crystal	case	method	remark	E_a (from the adsorbed state) [eV]	E_TS relative to the separated reactants [eV]	transition-state energy relative to the adsorbed products [eV]
(101) face of α-cristobalite (SiO2) bearing 4.9 single silanols (≡Si–OH) per square nanometre	reaction O-SiH3* + glycol → O-SiH2(OCH2CH2OH)* + H2 (co-reactant's ligand exchange; following O-H* + SiH3(NiPr2) → O-SiH3* + HNiPr2; the grafted Si is bonded to one O of the surface), periodic cell with a 1.63 nm² cross section	rev-vdW-DF2//r2SCAN+rVV10	r2SCAN+rVV10 missed its lab check on barriers; a higher saddle may lie on the way	1.43	0.45	1.95